{"compound": "HfRuIrTl", "space_group": "F-43m", "method": "mBEEF", "density of states within about 0.2 eV of the Fermi energy [states/eV per atom]": 0.146}
{"compound": "AgBPbO4", "space_group": "I-4", "system": "on the lattice of AgBGeO4", "method": "PBEsol", "density of states within about 0.2 eV of the Fermi energy [states/eV per atom]": 0.254}
{"compound": "ZnY2ScC", "space_group": "P4/mmm", "method": "PBEsol", "density of states within about 0.2 eV of the Fermi energy [states/eV per atom]": 0.812, "isotropic shear modulus μ (Hill approximation) [GPa]": 59.28, "E_VRH [GPa]": 144.0, "second-order elastic constant C11 [GPa]": 178.1, "second-order elastic constant C12 [GPa]": 27.44, "second-order elastic constant C13 [GPa]": 38.54}
{"compound": "TiCoIrSn", "space_group": "I-4m2", "method": "HSE06", "remark": "doubtful: the average over energy may be far from the value at the Fermi level itself, and can even change the other way", "density of states within about 0.2 eV of the Fermi energy [states/eV per atom]": 0.084}
{"compound": "ω-zirconium", "space_group": "P6/mmm", "method": "revTPSS", "density of states within about 0.2 eV of the Fermi energy [states/eV per atom]": 0.980, "mean Fermi velocity ⟨vF⟩ [10⁵ m/s]": 3.269}
{"compound": "TiTe3", "space_group": "P21/m", "method": "HSE06+D3(BJ)", "density of states within about 0.2 eV of the Fermi energy [states/eV per atom]": 0.230}
{"compound": "MnFe2Si3", "space_group": "Cmmm", "system": "on the lattice of MnFe2Ge3", "method": "PBEsol", "density of states within about 0.2 eV of the Fermi energy [states/eV per atom]": 0.621, "spin polarisation of the electronic states near the Fermi level [%]": -53.13, "largest atomic spin magnetic moment [μB]": 1.779}
{"compound": "ordered GeS1.5Te0.5", "space_group": "P3m1", "method": "r2SCAN+rVV10", "density of states within about 0.2 eV of the Fermi energy [states/eV per atom]": 0.344}
{"compound": "trigonal barium disilicide", "space_group": "P-3m1", "system": "-2.25% biaxial strain in the (11-20) plane", "method": "r2SCAN+SOC", "density of states within about 0.2 eV of the Fermi energy [states/eV per atom]": 0.318, "mean Fermi velocity ⟨vF⟩ [10⁵ m/s]": 5.712, "energy relative to the unstrained structure [meV/atom]": 9.380, "mean in-plane stress (negative in compression) [GPa]": -2.690}
{"compound": "Sc2CoIn", "space_group": "P4/mmm", "system": "-1.5% biaxial strain in the (100) plane", "method": "r2SCAN+SOC", "density of states within about 0.2 eV of the Fermi energy [states/eV per atom]": 0.421, "largest atomic spin magnetic moment [μB]": 1.537, "largest absolute orbital contribution to an atom's magnetic moment [μB]": 0.046}
{"compound": "Mo7Ir", "space_group": "Pm-3", "system": "on the lattice of Ta7Ir", "method": "optB88-vdW", "remark": "doubtful", "density of states within about 0.2 eV of the Fermi energy [states/eV per atom]": 0.879}
{"compound": "ZrAgGa", "space_group": "P-6m2", "method": "TPSS", "density of states within about 0.2 eV of the Fermi energy [states/eV per atom]": 0.681, "mean Fermi velocity ⟨vF⟩ [10⁵ m/s]": 3.784}
{"compound": "MgZrZn", "space_group": "P4/nmm", "method": "r2SCAN+SOC", "density of states within about 0.2 eV of the Fermi energy [states/eV per atom]": 0.541}
{"compound": "Co3Si", "space_group": "Pm-3m", "system": "+1.5% biaxial strain in the (111) plane", "method": "PBEsol", "density of states within about 0.2 eV of the Fermi energy [states/eV per atom]": 1.422, "mean Fermi velocity ⟨vF⟩ [10⁵ m/s]": 1.858, "spin polarisation of the electronic states near the Fermi level [%]": -36.58, "largest atomic spin magnetic moment [μB]": 0.424, "energy relative to the unstrained structure [meV/atom]": 7.734, "mean in-plane stress (negative in compression) [GPa]": 7.697}
{"compound": "L21 ScCu2Ga", "method": "PBEsol+SOC", "density of states within about 0.2 eV of the Fermi energy [states/eV per atom]": 0.343, "mean Fermi velocity ⟨vF⟩ [10⁵ m/s]": 6.116}
{"compound": "MnCo", "space_group": "Pmma", "method": "SOGGA", "density of states within about 0.2 eV of the Fermi energy [states/eV per atom]": 0.971, "mean Fermi velocity ⟨vF⟩ [10⁵ m/s]": 2.795}